Calculated properties

Crystal; Symmetry; Functional; Shear modulus [GPa]; Elastic modulus [GPa]
YCo2Zn10; #69; r2SCAN; 53; 136
Ni5Ge2; #185; r2SCAN; 49; 136
RuTaO4; I41md; r2SCAN; 100; 264
WMn2B4; #71; r2SCAN; 210; 502
MnFePd6; P4/mmm; r2SCAN; 67; 177
Ca5Si2N6; C2/c; r2SCAN; 52; 135
InZr4N3; #194; r2SCAN; 113; 281
YSc2O4; #6; r2SCAN; 95.5; 240
NaCuS2; #66; r2SCAN; 25; 63
monocalcium aluminate-II; -; r2SCAN; 49; 124
potassium hexaiodotellurate (K2TeI6); #14; r2SCAN+rVV10; 5; 14
SiAsS; #12; r2SCAN+rVV10; 19; 46
Sr3Ni2Cu4P6; #139; r2SCAN; 43; 109
thallium indium disulfide (TlInS2); #166; r2SCAN; 26; 66
FeNi5P; #123; r2SCAN; 97; 253
Bi2InSe4I; #63; r2SCAN+rVV10; 15; 39